Calculated properties

Q: What does DFT (r2SCAN) give for an O atom (neighbours Zn at 1.97 Å (which has 4 O), Zn at 2.03 Å (5 O), In at 2.21 Å (6 O), In at 2.22 Å (6 O); 3.74 Å from the defect) at an O vacancy (charge +2; the missing O was bonded to 3 In; nearest metals In at 2.1 Å, In at 2.3 Å, In at 2.9 Å, Zn at 2.9 Å and Zn at 3.1 Å) in amorphous In-Zn-O with In:Zn = 1:5 (remark: not checked against measurements; a learned potential made the glass; includes a lasting rearrangement of the glass; without the cell's charged background, about 0.2 eV higher per unit of positive charge; with the core hole its sign may differ)?
A: The initial-state O 1s core-level shift (CLS) from the mean O binding energy in the defect-free film is -0.55 eV and the initial-state ΔBE(O 1s) vs. the same atom without the defect is -0.57 eV.

Task: estimate the transition-state theory on rev-vdW-DF2//r2SCAN+rVV10 result for bis(ethylbenzene)molybdenum adsorbed on bare W(110) (1.13 nm² cell, gas at 10 Pa) (remark: this method missed its lab check on desorption; a lower, reacted state exists; a structure isn't fully relaxed; crowded by its periodic images; the adsorbed molecule has a nearly broken bond).
Answer: log10(equilibrium coverage) of the molecularly adsorbed species at 250 °C, as a fraction of sites and with reactions neglected 0.0